α-cristobalite SiO2(101) with 4.9 Q³ silanols/nm², C atom (in C9H17HfN2O3; bonded to 3 H and N; one of 4 alike) of the adsorbed product of the step O-Hf(C5H5)(NMe2)2* + O3 → O-Hf(NMe2)2(C5H5O3)* (earlier: HfCp(NMe2)3 binds at O-H and loses NMe2 as HNMe2), coverage 0.61 per nm²
functional: r2SCAN ΔSCF on r2SCAN+rVV10 geometries
remark: its lab check passed, but had no case like this; the product may have lower forms
C 1s XPS peak position on a binding-energy scale zeroed at the adsorbate-free surface's vacuum level and calibrated with one measured line: 291.06 eV